DFT results

Crystal; Symmetry; System; Theory; Remark; γ_surf [J m-2]; experiment
pyrite PdSe2(100) surface; -; 9.3 Å thick layer; DFT (PBEsol); -; 0.35; -
FeSn2; I4/mcm; (101) surface, 8.1 Å film; DFT (PBEsol); not the ground state; 0.94; -
AlIn2As3(11-20) surface; P3m1, no. 156; 6.3 Å thick layer; DFT (PBE); doubtful: it includes the strain energy of another functional's geometry; 0.51; -
PbMg(001) surface; C2/m, no. 12; 16.1 Å thick layer; PET-OMat-S (machine-learned potential); -; 0.34; -
AuAg; R-3m; (11-20) surface, 4.3 Å film; EAM (force field); -; 1.16; -
beta-Si3N4(0001) surface; P6_3/m, no. 176; 5.9 Å thick layer; non-SCC DFTB (tight binding); -; 1.60; Si3N4 (phase not stated): mean surface energy 1.8 J/m² (powder, clean, not oxidised)
SrAs(10-10) surface; P-62m, no. 189; 21.4 Å thick layer; DFT (PBEsol); -; 0.88; -
wurtzite ZnSe(10-10) surface; -; 6.9 Å thick layer; PBE+U; doubtful: it includes the strain energy of another functional's geometry; 0.30; ZnSe (F-43m): surface energy 0.6 J/m² ((110) face, fracture energy, fracture experiments)
SnSb(100) surface; I-4m2, no. 119; 14.9 Å thick layer; MACE-MPA-0 (machine-learned potential); -; 0.31; -
rock-salt SnSe(001) surface; -; 11.9 Å thick layer; SevenNet-l3i5 (machine-learned potential); -; 0.10; -
rhombohedral Sb; R-3m; (10-11) surface, 14.4 Å film; DFT-LDA; -; 0.46; -
NbTiO4(100) surface; I-4m2, no. 119; 7.9 Å thick layer; CHGNet 0.3.0 (machine-learned potential); -; 0.43; -